Simulation summary

formula; symmetry; system; theory; remark; result; experiment
orthorhombic SiSe; Cmc21, no. 36; temperature: 300; HSE06+D3; -; "lattice thermal conductivity along the most conductive direction at 300 K from the Boltzmann transport equation with HSE06 18.27 W m-1 K-1; average isotopically pure lattice thermal conductivity at 300 K (BTE, HSE06) 11.94 W m-1 K-1; Γ_4ph/Γ_total of heat-carrying modes (300 K, BTE, HSE06) 16.0 %; Λ at κ_cum/κ_L = 0.5 (HSE06 phonon BTE, 300 K) 28.4 nm; a-axis lattice thermal conductivity at 300 K (BTE, HSE06) 18.27 W m-1 K-1; κ_L along b at 300 K (BTE, HSE06) 1.70 W m-1 K-1"; -
monoclinic Ga2Te3; Cc, no. 9; temperature: 300; HSE06 hybrid DFT; -; "lattice thermal conductivity along the most conductive direction at 300 K from the Boltzmann transport equation with HSE06 3.55 W m-1 K-1; average isotopically pure lattice thermal conductivity at 300 K (BTE, HSE06) 3.01 W m-1 K-1; Γ_4ph/Γ_total of heat-carrying modes (300 K, BTE, HSE06) 13.5 %; Λ at κ_cum/κ_L = 0.5 (HSE06 phonon BTE, 300 K) 74.5 nm; a-axis lattice thermal conductivity at 300 K (BTE, HSE06) 3.17 W m-1 K-1; κ_L along b at 300 K (BTE, HSE06) 2.45 W m-1 K-1"; Ga2Te3 (sphalerite, F-43m): thermal conductivity 0.469 W/(m K) (300 K, lattice part)
orthorhombic SrPt3O6; Cmmm, no. 65; temperature: 300; HSE06 hybrid DFT; -; "lattice thermal conductivity along the most conductive direction at 300 K from the Boltzmann transport equation with HSE06 58.59 W m-1 K-1; average isotopically pure lattice thermal conductivity at 300 K (BTE, HSE06) 51.20 W m-1 K-1; Γ_4ph/Γ_total of heat-carrying modes (300 K, BTE, HSE06) 5.9 %; Λ at κ_cum/κ_L = 0.5 (HSE06 phonon BTE, 300 K) 216.3 nm; a-axis lattice thermal conductivity at 300 K (BTE, HSE06) 47.21 W m-1 K-1; κ_L along b at 300 K (BTE, HSE06) 45.61 W m-1 K-1"; -
double perovskite Ca2ScSbO6; -; -; HSE06 hybrid DFT; -; lattice thermal conductivity along the most conductive direction at 300 K from the Boltzmann transport equation with HSE06 7.09 W m-1 K-1; -
monoclinic CaY2Te4; P2/m, no. 10; -; HSE06 hybrid DFT; -; lattice thermal conductivity along the most conductive direction at 300 K from the Boltzmann transport equation with HSE06 3.93 W m-1 K-1; -
wurtzite InP; -; -; HSE06 hybrid DFT; -; "lattice thermal conductivity along the most conductive direction at 300 K from the Boltzmann transport equation with HSE06 70.85 W m-1 K-1; HSE06 isotope effect P = κ_pure/κ_nat − 1 on the lattice thermal conductivity at 300 K 0.69 %"; -
tetragonal MgCdSi2P4; I-4, no. 82; temperature: 300; HSE06 hybrid DFT; -; "lattice thermal conductivity along the most conductive direction at 300 K from the Boltzmann transport equation with HSE06 14.73 W m-1 K-1; average isotopically pure lattice thermal conductivity at 300 K (BTE, HSE06) 14.56 W m-1 K-1; Γ_4ph/Γ_total of heat-carrying modes (300 K, BTE, HSE06) 6.7 %; Λ at κ_cum/κ_L = 0.5 (HSE06 phonon BTE, 300 K) 300.3 nm; a-axis lattice thermal conductivity at 300 K (BTE, HSE06) 14.73 W m-1 K-1; κ_L along b at 300 K (BTE, HSE06) 14.73 W m-1 K-1"; -
stishovite (SiO2); P42/mnm; -; HSE06 hybrid DFT; -; lattice thermal conductivity along the most conductive direction at 300 K from the Boltzmann transport equation with HSE06 125.69 W m-1 K-1; -
brannerite-type MgV2O6; C2/m; temperature: 300; HSE06 hybrid DFT; -; "lattice thermal conductivity along the most conductive direction at 300 K from the Boltzmann transport equation with HSE06 3.70 W m-1 K-1; average isotopically pure lattice thermal conductivity at 300 K (BTE, HSE06) 2.63 W m-1 K-1; Γ_4ph/Γ_total of heat-carrying modes (300 K, BTE, HSE06) 22.0 %; Λ at κ_cum/κ_L = 0.5 (HSE06 phonon BTE, 300 K) 2.5 nm; a-axis lattice thermal conductivity at 300 K (BTE, HSE06) 1.99 W m-1 K-1; κ_L along b at 300 K (BTE, HSE06) 3.70 W m-1 K-1"; -
orthorhombic CdAsP; Pna21, no. 33; temperature: 300; HSE06 hybrid DFT; -; "lattice thermal conductivity along the most conductive direction at 300 K from the Boltzmann transport equation with HSE06 7.62 W m-1 K-1; average isotopically pure lattice thermal conductivity at 300 K (BTE, HSE06) 7.15 W m-1 K-1; Γ_4ph/Γ_total of heat-carrying modes (300 K, BTE, HSE06) 8.3 %; Λ at κ_cum/κ_L = 0.5 (HSE06 phonon BTE, 300 K) 275.9 nm; a-axis lattice thermal conductivity at 300 K (BTE, HSE06) 7.30 W m-1 K-1; κ_L along b at 300 K (BTE, HSE06) 6.28 W m-1 K-1"; -
trigonal Rb2Sc4O7; P-31m, no. 162; -; HSE06 hybrid DFT; -; lattice thermal conductivity along the most conductive direction at 300 K from the Boltzmann transport equation with HSE06 3.12 W m-1 K-1; -
stannite Cu2ZnSiTe4; I-42m, no. 121; temperature: 300; HSE06 hybrid DFT; -; "lattice thermal conductivity along the most conductive direction at 300 K from the Boltzmann transport equation with HSE06 7.79 W m-1 K-1; average isotopically pure lattice thermal conductivity at 300 K (BTE, HSE06) 7.40 W m-1 K-1; Γ_4ph/Γ_total of heat-carrying modes (300 K, BTE, HSE06) 14.7 %; Λ at κ_cum/κ_L = 0.5 (HSE06 phonon BTE, 300 K) 131.3 nm; a-axis lattice thermal conductivity at 300 K (BTE, HSE06) 7.79 W m-1 K-1; κ_L along b at 300 K (BTE, HSE06) 7.79 W m-1 K-1"; -
orthorhombic HfV2O6; Pmn21, no. 31; temperature: 300; HSE06 hybrid DFT; without scattering by spins, k-mesh untested; "lattice thermal conductivity along the most conductive direction at 300 K from the Boltzmann transport equation with HSE06 4.87 W m-1 K-1; average isotopically pure lattice thermal conductivity at 300 K (BTE, HSE06) 4.73 W m-1 K-1; a-axis lattice thermal conductivity at 300 K (BTE, HSE06) 4.87 W m-1 K-1; κ_L along b at 300 K (BTE, HSE06) 4.60 W m-1 K-1; phonon thermal conductivity along c at 300 K from Boltzmann transport calculations with the HSE06 hybrid functional 4.65 W m-1 K-1"; -
spinel ZnIn2O4; Fd-3m; -; HSE06 hybrid DFT; -; lattice thermal conductivity along the most conductive direction at 300 K from the Boltzmann transport equation with HSE06 16.98 W m-1 K-1; -
ScAl3N4; Cm; -; HSE06 hybrid DFT; -; lattice thermal conductivity along the most conductive direction at 300 K from the Boltzmann transport equation with HSE06 107.35 W m-1 K-1; -
tetragonal MgHgZn2S4; I-42m, no. 121; temperature: 300; HSE06 hybrid DFT; -; "lattice thermal conductivity along the most conductive direction at 300 K from the Boltzmann transport equation with HSE06 5.19 W m-1 K-1; average isotopically pure lattice thermal conductivity at 300 K (BTE, HSE06) 5.02 W m-1 K-1; Γ_4ph/Γ_total of heat-carrying modes (300 K, BTE, HSE06) 20.4 %; Λ at κ_cum/κ_L = 0.5 (HSE06 phonon BTE, 300 K) 172.3 nm; a-axis lattice thermal conductivity at 300 K (BTE, HSE06) 5.19 W m-1 K-1; κ_L along b at 300 K (BTE, HSE06) 5.19 W m-1 K-1"; -